Compound  Space group  Case  Functional  Remark  Result
HfTiN  Cmmm, no. 65  ε_biax = -1.5% in the (001) plane  LAK  -  electronic DOS in a window of about ±0.2 eV centered on the Fermi energy 0.408 states/eV per atom
Ga2NP  P-6m2, no. 187  -  DFT-PBEsol  doubtful  electronic DOS in a window of about ±0.2 eV centered on the Fermi energy 0.083 states/eV per atom
ordered Sc0.5In0.5N  C2/m, no. 12  -  DFT-PBEsol  -  VRH shear modulus G 115.1 GPa; Hill-averaged Young's modulus 288.4 GPa; Poisson's ratio (Voigt–Reuss–Hill average) 0.253; longitudinal acoustic velocity (polycrystalline average) 7.282 km/s; polycrystalline transverse sound velocity 4.186 km/s
WC-type NbN  -  -  PET-MAD-S 1.6 (machine-learned potential)  without LO-TO splitting  top zone-centre optical mode 510 1/cm
thortveitite (Sc2Si2O7)  -  ε_biax = -1% in the (001) plane  rigid-ion Morse (force field)  -  E(ε) − E(0) 1.772 meV atom⁻¹; average in-plane normal stress (+ tensile, − compressive) -2.467 GPa
ordered CdSe0.25Te0.75  P3m1, no. 156  ε_biax = +2% in the (0001) plane  DFT-PBE  -  calculated E_gap 0.33 eV
AlBAs2  R3m, no. 160  -  DFT-r2SCAN  without LO-TO splitting  top zone-centre optical mode 638 1/cm
TaMoS4  P-3m1, no. 164  +1.6% biaxial (10-10) strain at constant perpendicular cell length  PBE+D3(BJ)  -  nearest-neighbor distance averaged over all atoms 2.433 Å; shortest Mo–neighbor distance in the first coordination shell 2.416 Å; longest Mo bond length in the first coordination shell 2.429 Å
InGa2AlSb4  Pm, no. 6  -  PET-OMat-S (machine-learned potential)  -  lowest zone-center optical phonon frequency (negative if imaginary) 30.67 1/cm
ZnCu2SnO4  P4mm  at 1.5 GPa  DFT (LDA)  doubtful  electronic DOS in a window of about ±0.2 eV centered on the Fermi energy 0.323 states/eV per atom
Ru2Rh  C2/c  +1.2% uniaxial strain along [001]  PET-OMat-S (machine-learned potential)  -  average volume per atom 13.9 Å³ per atom
AgB3P3  Pm  -  PET-OMAD-S (machine-learned potential)  -  lowest zone-center optical phonon frequency (negative if imaginary) -131.8 1/cm